DFT-r2SCAN run on NiAuGa in C2/m finished: unscreened Drude plasma frequency ħω_p = 4.63 eV, minimum principal-axis bare plasma energy ħω_p,min = 4.36 eV, ħω of the lowest plasmon = 13.18 eV, quasi-static Q_LSPR (−ε_1/ε_2) at 633 nm = 0.56, fraction of incident sunlight absorbed by an opaque specimen = 35 %, visible light transmittance of a 10 nm film = 27 %